Within r2SCAN meta-GGA, orthorhombic Ru₂Ge₃ is found to have an energy of formation of -0.33 eV/atom.

Within r2SCAN meta-GGA, MnGaAm₃S₇ (space group P6₃, no. 173) is found to have a field gradient Vzz (Mn) of -0.43 ×10²¹ V/m², a field gradient's asymmetry (Mn) of 0.00, a quadrupole coupling size (Mn) of 3.40 MHz, a highest NQR line (Mn) of 1.02 MHz, a field gradient Vzz (Ga) of -0.47 ×10²¹ V/m² and a field gradient's asymmetry (Ga) of 0.00.

Within r2SCAN meta-GGA, K₂In₂B₂P₄O₁₆(OH)₂ (space group P-1, no. 2) is found to have a mean Bader basin volume (K) of 19.3 Å³, a mean Bader basin volume (In) of 11.4 Å³, a mean Bader basin volume (H) of 2.7 Å³, a mean Bader basin volume (B) of 1.1 Å³, a mean Bader basin volume (P) of 2.7 Å³ and a mean Bader basin volume (O) of 15.5 Å³.

Y₃Au₃Al₈ (space group C2/m, no. 12) was studied in r2SCAN meta-GGA, where its resistivity times mean free path along worst axis equals 26.6 ×10⁻¹⁶ Ω m².

Within r2SCAN meta-GGA, LaTi₂Pt₂ (space group I4/mmm, no. 139) is found to have a mean Bader charge (La) of 1.47 e, a mean Bader charge (Ti) of 1.37 e and a mean Bader charge (Pt) of -2.11 e.

Zr₃TiCu₂ (space group P4/mmm, no. 123) was studied in r2SCAN meta-GGA, where its volume equals 18.3 Å³/atom.

Within r2SCAN meta-GGA, TaMn2 (space group Fd-3m) is found to have a states at the Fermi level of 0.87 per eV per atom.

TlAg₃ZrTe₄ (space group P-43m, no. 215) was studied in r2SCAN+rVV10, where its energy of formation equals -0.36 eV/atom.

Rb₂Ag₂ZrS₄ (space group C222, no. 21) was studied in r2SCAN+rVV10, where its field gradient Vzz (Rb) equals 1.50 ×10²¹ V/m², its field gradient's asymmetry (Rb) equals 0.90, its quadrupole coupling size (Rb) equals 4.84 MHz, its highest NQR line (Rb) equals 2.73 MHz, its field gradient Vzz (Zr) equals -0.062 ×10²¹ V/m² and its field gradient's asymmetry (Zr) equals 0.85.

La₅Te₄S (space group I4/mmm, no. 139) was studied in r2SCAN+rVV10, where its resistivity times mean free path along worst axis equals 44.3 ×10⁻¹⁶ Ω m².

Within r2SCAN meta-GGA, YTaAl (space group P4/nmm, no. 129) is found to have a states at Fermi level with spin-orbit coupling of 0.51 per eV per atom and a cohesive energy with spin-orbit coupling of 5.30 eV/atom.

CuAsTe3 (space group Cmc21) was studied in r2SCAN+rVV10, where its elastic constant (C11) equals 75.9 GPa, its elastic constant (C12) equals 41.6 GPa, its elastic constant (C13) equals 33.7 GPa, its elastic constant (C22) equals 83.6 GPa, its elastic constant (C23) equals 41.8 GPa and its elastic constant (C33) equals 72.5 GPa.